MgZnGeO₄ (I2₁2₁2₁, No. 24), under uniaxial strain of +2.4% in the [010] direction, other dimensions fixed by DFT-PBE → energy relative to the unstrained cell 2.412 meV/atom, uniaxial stress, positive in tension 2.996 GPa
Sr2TiSnO6 (I4/m), -2.4% biaxial strain in the (001) plane by DFT-PBE → energy relative to the unstrained cell 13.53 meV/atom, mean in-plane stress, positive in tension -6.960 GPa
fluorite CaF₂, ε_[110] = -0.75%, uniaxial by PBE+D3(BJ) → energy relative to the unstrained cell 0.388 meV/atom, uniaxial stress, positive in tension -0.699 GPa
BaSrZrSnO₆ (F4̄3m, No. 216), ε_[001] = -1.5%, uniaxial by DFT-PBEsol → energy relative to the unstrained cell 2.835 meV/atom, uniaxial stress, positive in tension -4.377 GPa
Ge₂Si₃ (R3m, No. 160), +2% equibiaxial strain in (0001) by PET-OMat-S (machine-learned potential) → energy relative to the unstrained cell 9.462 meV/atom, mean in-plane stress, positive in tension 3.393 GPa
BaB₆ (Pm3̄m, No. 221), +3% (111) biaxial strain, out-of-plane dimension fixed by DFT-PBEsol → energy relative to the unstrained cell 21.33 meV/atom, mean in-plane stress, positive in tension 9.857 GPa
Y3TiO6 (P-62m), +2.25% biaxial strain in the (0001) plane, other dimensions held by MACE-MPA-0 (machine-learned potential) → energy relative to the unstrained cell 9.558 meV/atom, mean in-plane stress, positive in tension 3.764 GPa
rocksalt HfN, +1.5% equibiaxial strain in (001) by MACE-MPA-0 (machine-learned potential) → energy relative to the unstrained cell 8.515 meV/atom, mean in-plane stress, positive in tension 7.531 GPa